Compound; Symmetry; Method; DOS within ~0.2 eV of EF [states/eV per atom]
TaGe; P2_13; WC; 0.320